DFT results

Task: estimate the GGA-PBEsol result for the band of the umbrella of SnH3 bonded to Ge (one mode per cell) at the reacting site after the step SnH4(g) → SnH3* + H* (at the two atoms of one dimer (bare Ge and bare Ge)) on otherwise hydrogen-saturated 2×1 silicon (001) surface (cell area 2.4 nm²) (remark: not checked against measurements; the product may have lower forms; rough, from few k-points).
Answer: infrared band strength per cell, summed over the two in-plane axes 180 km/mol